First-principles data

Crystal & Space group & System & Method & Density of electronic states g(E) within roughly 0.4 eV on either side of the Fermi level [states/eV per atom] \\
\hline
As1 Hf4 P1 Sb2 & P-3m1, trigonal & neutral arsenic on the phosphorus site (As_P), simulation box of 32 atoms & v2-sregTM & 0.257 \\